Calculated properties

Compound, Space group, Case, Theory, Remark, Result
amorphous SiO2 with 4.1 OH per nm², -, "reaction O-H* + Si2H6 → O-SiH3* + SiH4 (first ligand exchange), 1.45 nm² cell", transition-state theory on HSE06-D3(BJ)//r2SCAN+rVV10, r2SCAN+rVV10 missed its lab check on barriers; one patch of a glass that a learned potential made, "common logarithm of the barrier-crossing frequency per free site, in s⁻¹, from the gas at 1 Torr and 100 °C -15.6; common logarithm of the barrier-crossing frequency per free site, in s⁻¹, from the gas at 1 Torr and 200 °C -12.0; common logarithm of the barrier-crossing frequency per free site, in s⁻¹, from the gas at 1 Torr and 300 °C -9.6; common logarithm of the barrier-crossing frequency per free site, in s⁻¹, from the gas at 1 Torr and 400 °C -8.0; log10 k (s⁻¹) for barrier crossing from the adsorbed state, 100 °C -13.3; log10 k (s⁻¹) for barrier crossing from the adsorbed state, 200 °C -8.1"
"barium-doped HfO2, monoclinic P21/c polymorph, 3.12% cation-site substitution, 1.56% of O sites vacant as compensation", -, "film constrained in plane to the (111) net of the polar phase, biaxially strained by +1%, own lowest-energy orientation, alloy modeled by one Hf31BaO63 SQS", HSE06 on r2SCAN+rVV10 geometries, not checked against measurements, total energy relative to the ferroelectric orthorhombic (Pca2_1) film 40.8 meV per formula unit
V_O in a-Ga-Zn-O (Ga:Zn = 1:2), -, "156-atom cell, configuration 6", HSE, a learned potential made the glass; not checked against measurements, "minimax barrier for long-range diffusion starting at the lowest-energy site, charge state +2 1.16 eV"
gas-phase reaction Rh(CH2CHCH2)3 → Rh(CH2CHCH2) + CH2CHCH2CH2CHCH2, -, -, optB88-vdW//PBE0-D3(BJ), the same calculation in ωB97M-V missed its lab check on main-group barriers; the saddle lies below the separated products, "ΔH‡(298 K), single step 114.1 kJ/mol"
W, Im-3m, "H migration by the interstitial mechanism, path: the lowest for long-range travel", RPBE, -, Em 0.20 eV
polar orthorhombic (Pca21) Hf0.5Zr0.5O2 with Ca on 3.12% of the cation sites and compensating vacancies on 1.56% of the O sites, -, "stress-free, one quasi-random Zr16Hf15CaO63 cell, uniform polarization reversal through the tetragonal structure", DFT-LDA, the same calculation in r2SCAN+rVV10 missed its lab check; real films switch at far lower fields, "homogeneous-switching coercive field from the path's steepest slope, forward 9.3 MV/cm; intrinsic coercive field for backward switching, from the steepest slope of the energy path 8.5 MV/cm"
gaseous Te(SiMe3)F⁻, -, "doublet, rearranged, anion of: fluoro(trimethylsilyl)tellurium", ωB97X-D3(BJ), -, ZPE correction 3.076 eV
the reaction CH3N(C)CHCN(CH2)CH3* + O* → CH3N(C)CHCN(CH)CH3* + OH* on Co(0001), -, -, r2SCAN+rVV10//rev-vdW-DF2, the same calculation in rev-vdW-DF2 missed its lab check; its magnetic state may differ from rev-vdW-DF2's, ΔE‡ from the separately adsorbed reactants 0.99 eV